Computed values

LaNiAl4Ge2 [R-3m] by PET-OMat-S (machine-learned potential) → compression modulus 78 GPa